Simulation summary

We ran r2SCAN+rVV10 on tetragonal Mg₄MnTe₅ (I4̄, no. 82) and found that its electron effective mass for density of states calculations is 0.60 m₀, its hole density-of-states effective mass is 1.76 m₀, its smallest vertical gap to the next band up among states near the conduction band edge is 0.05 eV, its minimum directional electron effective mass is 1.03 m₀, its electron effective mass in the heaviest direction is 1.08 m₀ and its energy separation between the CBM and the opposite-spin conduction band edge is 0.36 eV.
When Cd(OH)F (Pnma) is calculated with r2SCAN+rVV10, the electron effective mass for density of states calculations is 0.40 m₀, the hole density-of-states effective mass is 4.01 m₀, the smallest vertical gap to the next band up among states near the conduction band edge is 1.60 eV, the minimum directional electron effective mass is 0.37 m₀, the electron effective mass in the heaviest direction is 0.46 m₀ and the energy separation between the CBM and the opposite-spin conduction band edge is 0.00 eV.
When trigonal Dy₆H₈O₃Cl₄ (P3m1, no. 156) is calculated with r2SCAN+rVV10, the electron effective mass for density of states calculations is 4.44 m₀, the hole density-of-states effective mass is 0.54 m₀, the smallest vertical gap to the next band up among states near the conduction band edge is 1.15 eV, the minimum directional electron effective mass is 1.94 m₀, the energy separation between the CBM and the opposite-spin conduction band edge is 0.00 eV and the interband spacing to the next-higher band at the electron band edge is 1.15 eV.
When monoclinic GaGeO₂(AsO₄) (C2, no. 5) is calculated with r2SCAN+rVV10, the electron effective mass for density of states calculations is 0.45 m₀, the hole density-of-states effective mass is 16.79 m₀, the smallest vertical gap to the next band up among states near the conduction band edge is 1.85 eV, the minimum directional electron effective mass is 0.39 m₀, the electron effective mass in the heaviest direction is 0.53 m₀ and the energy separation between the CBM and the opposite-spin conduction band edge is 0.00 eV.
We ran r2SCAN+rVV10 on tetragonal Pb₄Zr₃TiO₁₂ (PZT 75/25) (I4mm, no. 107) and found that its electron effective mass for density of states calculations is 0.33 m₀, its hole density-of-states effective mass is 1.07 m₀, its smallest vertical gap to the next band up among states near the conduction band edge is 0.31 eV, its minimum directional electron effective mass is 0.27 m₀, its electron effective mass in the heaviest direction is 0.39 m₀ and its energy separation between the CBM and the opposite-spin conduction band edge is 0.00 eV.
When rhombohedral LiGe₂(AsO₄)₃ (R3̄c, no. 167) is calculated with r2SCAN+rVV10, the electron effective mass for density of states calculations is 0.38 m₀, the hole density-of-states effective mass is 2.25 m₀, the smallest vertical gap to the next band up among states near the conduction band edge is 1.70 eV, the minimum directional electron effective mass is 0.35 m₀, the electron effective mass in the heaviest direction is 0.48 m₀ and the energy separation between the CBM and the opposite-spin conduction band edge is 0.00 eV.
When SrCa4O5 (I4/m) is calculated with DFT-r2SCAN, the electron effective mass for density of states calculations is 1.20 m₀, the hole density-of-states effective mass is 5.07 m₀, the smallest vertical gap to the next band up among states near the conduction band edge is 0.80 eV, the minimum directional electron effective mass is 0.53 m₀, the electron effective mass in the heaviest direction is 0.59 m₀ and the energy separation between the CBM and the opposite-spin conduction band edge is 0.00 eV.
We ran r2SCAN+rVV10 on orthorhombic Li₃BiMg₂O₆ (Fddd, no. 70) and found that its electron effective mass for density of states calculations is 0.64 m₀, its hole density-of-states effective mass is 4.96 m₀, its smallest vertical gap to the next band up among states near the conduction band edge is 0.65 eV, its minimum directional electron effective mass is 0.61 m₀, its electron effective mass in the heaviest direction is 0.76 m₀ and its energy separation between the CBM and the opposite-spin conduction band edge is 0.00 eV.
We ran r2SCAN+rVV10 on rhombohedral Ca₃MoO₆ (R3̄, no. 148) and found that its electron effective mass for density of states calculations is 4.85 m₀, its hole density-of-states effective mass is 14.37 m₀, its smallest vertical gap to the next band up among states near the conduction band edge is 0.09 eV, its minimum directional electron effective mass is 2.25 m₀, its electron effective mass in the heaviest direction is 2.79 m₀ and its energy separation between the CBM and the opposite-spin conduction band edge is 0.00 eV.
When In2Ge2O7 (P21/c) is calculated with r2SCAN+rVV10, the electron effective mass for density of states calculations is 0.27 m₀, the hole density-of-states effective mass is 7.09 m₀, the smallest vertical gap to the next band up among states near the conduction band edge is 2.34 eV, the minimum directional electron effective mass is 0.27 m₀, the electron effective mass in the heaviest direction is 0.28 m₀ and the energy separation between the CBM and the opposite-spin conduction band edge is 0.00 eV.
When NaDyO2 (C2/c) is calculated with r2SCAN+rVV10, the electron effective mass for density of states calculations is 1.09 m₀, the hole density-of-states effective mass is 5.56 m₀, the smallest vertical gap to the next band up among states near the conduction band edge is 0.00 eV, the minimum directional electron effective mass is 0.58 m₀, the electron effective mass in the heaviest direction is 0.73 m₀ and the energy separation between the CBM and the opposite-spin conduction band edge is 0.00 eV.
When tetragonal LiBS₂ (lithium metathioborate) (I4̄2d, no. 122) is calculated with DFT-r2SCAN, the electron effective mass for density of states calculations is 0.43 m₀, the hole density-of-states effective mass is 0.53 m₀, the smallest vertical gap to the next band up among states near the conduction band edge is 2.35 eV, the minimum directional electron effective mass is 0.31 m₀, the electron effective mass in the heaviest direction is 0.51 m₀ and the energy separation between the CBM and the opposite-spin conduction band edge is 0.00 eV.